Simulation summary

r2SCAN predicts that AgInGa4 in C2/m, No. 12 has a plasma frequency of 6.28 eV, an rms electron group velocity at EF of 9.25 ×10⁵ m/s, an electrical resistivity times electron MFP of 12.3 ×10⁻¹⁶ Ω m², a smallest intraband plasma frequency of 5.27 eV, a maximum plasma energy ħω_p of 7.43 eV and a ρλ product along the best axis of 9.38 ×10⁻¹⁶ Ω m².